PtMo3Te8 in Pmm2 | rVV10 | N(E) within ~0.4 eV of E_F 0.395 states/eV per atom
Al3InP4 in P-43m, cubic | MS2 (remark: doubtful: it includes the strain energy of another functional's geometry) | formation energy -0.63 eV atom⁻¹
Zr3Ga2 (100) in P4/mbm, tetragonal, 7.3 Å thick layer | GGA-PBEsol | work function 3.79 eV
InC in P63/mmc, (0001) surface, 10.0 Å film | revPBE+D3(BJ) | work function 4.09 eV
In in Im-3m, (111) surface, 8.8 Å film | PET-OMAD-S (machine-learned potential) | γ_surf 0.45 J m⁻² [measured: In (I4/mmm): mean surface energy 0.674 J/m² (high temperature, near melting point)]
CaGaGeH (11-20) in P3m1, trigonal, 4.2 Å thick layer | DFT-LDA (remark: doubtful: it includes the strain energy of another functional's geometry) | γ_surf 1.01 J m⁻²
Ti7PtSi8 in Pm, monoclinic, As on the Si site (As(Si)) (site 1 of 8), 1 of 16 replaced | GGA-PBE | cell parameter a 6.503 Å | b lattice parameter 3.691 Å | unit-cell edge length c 10.03 Å | average distance from the impurity site to the 9 nearest atoms 2.660 Å | atomic volume change ΔΩ/Ω_0 0.985 %
PdNiGeSi (001) in P2_1, monoclinic, 16.7 Å thick layer | DFT-LDA | work function 4.75 eV